Calculated properties

Task: estimate the DFT-r2SCAN result for HfFeCu2 in P2_1, No. 4 (remark: the magnetic order is undecided).
Answer: total magnetic moment per atom 0.46 μ_B/atom

Task: estimate the DFT-r2SCAN result for Mn7Ir4Ga in I-4m2, No. 119.
Answer: density ρ 12.19 g/cm3, ΔE vs. competing phases -24 meV per atom, E_coh 4.93 eV/atom and Fermi-level density of states 0.46 per eV per atom

Task: estimate the DFT-r2SCAN result for BaYO(BO3) in C2/m.
Answer: total magnetic moment per atom 0.00 μ_B/atom

Task: estimate the DFT-r2SCAN result for CaLa2IrO6 in P2/c.
Answer: average volume per atom 15.4 Å^3/atom